## low-density non-crystalline InGaZnO4 (mass density 5.53 g/cm³), In atom (bonded to 6 O at 2.08 to 2.55 Å), undefected host, quenched structure no. 8
HSE06 on r2SCAN geometries results
remark: such values missed their lab check, which had only other elements; a learned potential made the glass
¹¹⁵In C_Q: -201 MHz

## non-crystalline In-Ga oxide of metal composition In:Ga = 3:1, In atom (bonded to 5 O; to 6 O without the defect; 2.41 Å from the defect) at an O vacancy holding one H (charge -1; as H on metal; the missing O was bonded to 2 In and 2 Ga; nearest metals Ga at 2.0 Å, In at 2.2 Å, In at 2.4 Å, Ga at 2.5 Å and Ga at 3.3 Å)
LAK on r2SCAN geometries results
remark: such values missed their lab check, which had only other elements; a learned potential made the glass; it may ionize in a larger cell; metals trap two of the electrons, and in HSE06 such forms are almost never as stable as charge +1; includes a lasting rearrangement of the glass
¹¹⁵In C_Q: 327 MHz

## amorphous phase of In-Ga-Zn-O with 4:1:1 cation stoichiometry, In atom (bonded to 6 O at 2.09 to 2.35 Å), undefected host, quenched structure no. 3
r2SCAN with semicore states results
remark: such values missed their lab check, which had only other elements; a learned potential made the glass
¹¹⁵In C_Q: -271 MHz

## non-crystalline In-Zn oxide of metal composition In:Zn = 1:1, In atom (bonded to 5 O; to 6 O without the defect; 2.52 Å from the defect) at an O vacancy (charge +2; the missing O was bonded to 2 In and 2 Zn; nearest metals Zn at 2.1 Å, In at 2.3 Å, In at 2.5 Å, Zn at 3.0 Å and Zn at 3.1 Å)
LAK on r2SCAN geometries results
remark: such values missed their lab check, which had only other elements; a learned potential made the glass
¹¹⁵In C_Q: 247 MHz

## amorphous In-Ga-Zn oxide (In:Ga:Zn = 4:2:3), In atom (bonded to 5 O; 3.64 Å from the defect) at interstitial H (charge -1; as H on metal; nearest metals In at 1.8 Å, Zn at 2.3 Å, In at 2.8 Å, Zn at 3.0 Å and Zn at 3.1 Å)
HSE06 on r2SCAN geometries results
remark: such values missed their lab check, which had only other elements; a learned potential made the glass; usually not the lowest form at this charge
¹¹⁵In C_Q: 325 MHz

## non-crystalline In2O3, In atom (bonded to 5 O; 3.61 Å from the defect) at an O vacancy (charge 0; the missing O was bonded to 3 In; nearest metals In at 1.5 Å, In at 2.0 Å, In at 2.3 Å, In at 3.4 Å and In at 3.6 Å)
r2SCAN meta-GGA results
remark: such values missed their lab check, which had only other elements; a learned potential made the glass; it may ionize in a larger cell
¹¹⁵In C_Q: -224 MHz
asymmetry ηQ of the quadrupole coupling tensor: 0.75

## amorphous phase of In-Ga-Zn-O with 10:1:1 cation stoichiometry, In atom (bonded to 6 O; 3.35 Å from the defect) at an O vacancy (charge +2; the missing O was bonded to 2 In and 1 Zn; nearest metals In at 2.1 Å, Zn at 2.2 Å, In at 2.6 Å, In at 3.3 Å and In at 3.4 Å)
r2SCAN meta-GGA results
remark: such values missed their lab check, which had only other elements; a learned potential made the glass
¹¹⁵In C_Q: 148 MHz
asymmetry ηQ of the quadrupole coupling tensor: 0.72

## non-crystalline In-Zn oxide of metal composition In:Zn = 1:2, In atom (bonded to 6 O at 2.14 to 2.27 Å) (the lower in coupling of 2 such), undefected host, quenched structure no. 2
r2SCAN with semicore states results
remark: such values missed their lab check, which had only other elements; a learned potential made the glass
¹¹⁵In C_Q: -160 MHz

## amorphous In-Ga oxide (In:Ga = 1:1), In atom (bonded to 5 O; 3.71 Å from the defect) at an O vacancy (charge +2; the missing O was bonded to 1 In and 2 Ga; nearest metals Ga at 1.7 Å, Ga at 1.8 Å, In at 2.1 Å, Ga at 3.0 Å and Ga at 3.2 Å)
HSE06 on r2SCAN geometries results
remark: such values missed their lab check, which had only other elements; a learned potential made the glass
¹¹⁵In C_Q: 285 MHz

## amorphous phase of In-Ga-Zn-O with 5:1:3 cation stoichiometry, In atom (bonded to 5 O at 2.05 to 2.22 Å), undefected host, quenched structure no. 4
r2SCAN meta-GGA results
remark: such values missed their lab check, which had only other elements; a learned potential made the glass
¹¹⁵In C_Q: 174 MHz
asymmetry ηQ of the quadrupole coupling tensor: 0.88